{"formula": "trigonal silver lead oxide (Ag₅Pb₂O₆)", "sg": "P3̄1m", "case": "r2SCAN structure", "xc": "GGA-PBEsol", "mean Fermi velocity [×10⁵ m/s]": 5.45}
{"formula": "Ta", "sg": "Im-3m", "case": "Sc on Ta's site at the coherent twin boundary on (112), after sliding sideways from the ideal structure", "xc": "RPBE on r²SCAN geometries", "remark": "not checked against measurements; the reference site may not be converged", "segregation energy (on the site nearest the fault plane, negative if bound) [eV]": -0.161}
{"formula": "diffusion of the Al vacancy along the coincidence interface of Al3Sc(111) with Ti(0001)", "case": "matched at 1:4 surface cells, rotated by 0°, Ti strained by -1.6% and -1.6%", "xc": "GGA-PBEsol", "remark": "the same calculation in r2SCAN missed its lab check; an idealized interface", "migration barrier (along [10-1]) [eV]": 1.07, "migration barrier (along [-12-1]) [eV]": 1.07, "migration barrier in the easiest direction minus the bulk's [eV]": 0.08, "migration barrier in the easiest direction minus the bulk's, plus the segregation energy [eV]": 0.35}
{"formula": "neutral Si–N hydrolysis of Si(NH₂)₂F-NH₂ (Si3N4 cluster model) in water", "case": "3 further explicit waters, in pure water, associative path", "xc": "PBE0-D3(BJ)/SMD//B3LYP-D4", "remark": "this method missed its lab check; the change with temperature is unreliable; ωB97M-V's Si-N barriers are far below those from measured etch rates", "log10 of the Eyring rate per bond in s⁻¹ (80 °C, in pure water)": 3.4, "log10 of the Eyring rate per bond in s⁻¹ (160 °C, in pure water)": 3.2}
{"formula": "the gas-phase dissociative electron attachment e⁻ + SiMe3Et → SiMe3⁻ + C2H5", "xc": "r²SCAN-D4//ωB97X-D3(BJ)", "remark": "not checked against measurements", "thermochemical threshold energy at 0 K [eV]": 2.72}
{"formula": "gas-phase dissociation HfI(NMe2)2⁻ → HfI(NMe2) + NMe2⁻", "xc": "ωB97M-V//ωB97X-D3(BJ)", "remark": "not checked against measurements", "dissociation energy at 0 K [eV]": 3.96}
{"formula": "bilayer of MoSSe (Se-Mo-S from the bottom) on MoSe2 sliding from AbA BcB to AbA CaC stacking", "case": "sites lettered from the bottom, anions in capitals, strained to a common lattice", "xc": "rev-vdW-DF2", "remark": "not checked against measurements; sensitive to the choice of valence shells", "interlayer binding energy (in AbA CaC stacking) [meV/Å²]": 22.41, "sliding barrier (out of AbA CaC stacking) [meV per unit cell]": 16.70, "sliding barrier per area (out of AbA CaC stacking) [meV/Å²]": 1.815, "sliding barrier (out of AbA BcB stacking) [meV per unit cell]": 15.76, "peak interlayer shear stress (out of AbA CaC stacking) [MPa]": 485}
{"formula": "reaction Al(N(CH3)2)2(Cp)* → Al(N(CH3)2)2* + (Cp)* on Al-terminated θ-CuAl2(001)", "xc": "rev-vdW-DF2", "Al-C distance in the transition state (breaking bond) [Å]": 2.73, "magnitude of the transition state's imaginary frequency (rigid slab) [cm-1]": 79, "net Bader charge on the adsorbate in the transition state [e]": -1.42, "zero-point correction to the forward barrier [eV]": -0.04}
{"formula": "hydroxylated (0001) surface of wurtzite ZnO with 5.6 bridging OH groups per nm²", "case": "surface O atom (bonded to H and 2 Zn; accepting an H bond from O; 0.1 Å above the adsorbate-free surface's top heavy atom) beside reacted HF (split into F (on Zn) and H (on O)), coverage 0.92 per nm²", "xc": "r²SCAN ΔSCF on r²SCAN+rVV10 geometries", "remark": "its lab check passed, but had no case like this; the slab has an unscreened polarization field; the slab's own field lowers the top's lines by roughly 0.2 eV against the substrate's; other products may be lower", "core-level O 1s binding energy (from the vacuum level of the adsorbate-free surface, calibrated to one measured line) [eV]": 534.72, "core-level O 1s binding-energy shift (relative to the substrate's own line) [eV]": 1.45, "initial-state part of the O 1s shift (relative to the substrate's own line) [eV]": 0.36}
{"formula": "gas-phase dissociative ionization e⁻ + InCl2(NHtBu) → InCl(NHtBu) + Cl⁺ + 2 e⁻", "xc": "r²SCAN-D4//ωB97X-D3(BJ)", "remark": "not checked against measurements", "thermochemical threshold energy at 0 K [eV]": 16.78}
{"formula": "Cl-covered Si(100)-p(2×1) with all dimers doubly occupied (one Cl per dimer Si)", "case": "C atom (bonded to 2 H, N and C) of intact adsorbed BuNH2, coverage 0.85 per nm²", "xc": "r²SCAN ΔSCF on r²SCAN+rVV10 geometries", "remark": "not checked against measurements", "core-level C 1s binding-energy shift (relative to C bonded to 2 H, N and C in gaseous BuNH2) [eV]": 0.34, "initial-state part of the C 1s shift (relative to C bonded to 2 H, N and C in gaseous BuNH2) [eV]": 2.08, "final-state (screening) part of the C 1s shift (relative to C bonded to 2 H, N and C in gaseous BuNH2) [eV]": -1.74}
{"formula": "the gas-phase ion-pair formation e⁻ + IMe → C5H7N2⁺ (SMILES [CH2]n1[c-][n+](C)cc1) + H⁻ + e⁻", "case": "parent molecule: 1,3-dimethylimidazol-2-ylidene", "xc": "CCSD(T)//ωB97X-D3(BJ)", "remark": "not checked against measurements", "thermochemical threshold energy at 0 K [eV]": 10.01}
{"formula": "α-quartz germanium dioxide", "case": "interstitial Na atom", "xc": "r²SCAN", "remark": "this charge state isn't settled", "distance from the Na atom to its nearest neighbour, O (charge 0) [Å]": 2.16}
{"formula": "La-doped wurtzite AlN with La on 33.3% of cation sites", "case": "stress-free, one quasi-random Al32La16N48 cell", "xc": "DFT-LDA", "static permittivity perpendicular to c (at fixed strain)": 16.89, "static permittivity along c (at fixed strain)": 18.40}
{"formula": "P63mc phase of ZnO incorporating 1.2×10²¹ I atoms per cm³ in place of 2.78% of its O atoms", "case": "periodic array of neutral dopants, at the undoped r2SCAN lattice, no spin-orbit coupling", "xc": "TASK on r²SCAN geometries", "remark": "the same calculation in HSE06 missed its lab check", "theoretical change in the band gap on doping (between the host-like band edges) [eV]": -0.058}
{"formula": "cleavage of the Al–O bond by aqueous H₂PO₄⁻ in the Al(OH)₂(H₂O)-OAl(OH)₂(H₂O) cluster model of Al₂O₃", "case": "3 further explicit waters, etchant at 1 mol/L, a path on which the metal first binds the new group", "xc": "ωB97M-V/SMD//B3LYP-D4", "remark": "this method missed its lab check; includes the metal's uptake of water; the metal may hold too few waters; forms with a further bridge, which can be much lower, were left out", "Gibbs energy of the reactant complex relative to the separated reactants (25 °C) [kJ/mol]": -14.3, "Gibbs energy of the first transition state relative to the separated reactants (Al-O forms, 25 °C) [kJ/mol]": -2.7, "Gibbs energy of the intermediate relative to the separated reactants (with the bond whole and a new group other than water on the metal, 25 °C) [kJ/mol]": -47.8, "Gibbs energy of the second transition state relative to the separated reactants (Al-O breaks, 25 °C) [kJ/mol]": -8.6, "Gibbs energy of the product complex relative to the separated reactants (25 °C) [kJ/mol]": -32.1}